Calculated properties

compound & case & observed & functional & density [g/cm³] & mean distance to the nearest neighbour [Å] & shortest distance from Si to its first shell of neighbours [Å] & longest distance from Si to its first shell of neighbours [Å] & mean transverse strain [%] \\
\hline
fluorite-type nickel disilicide & uniaxial strain ε = +1% along [110] & unstrained NiSi2 (C1 (CaF2 type), Fm-3m): density = 4.84 g/cm³ & r²SCAN & 4.872 & 2.331 & 2.331 & 2.337 & -0.374 \\